La3YS8 (P1) by DFT-PBEsol (remark: without LO-TO splitting) → highest-frequency Γ mode without LO–TO splitting 445 1/cm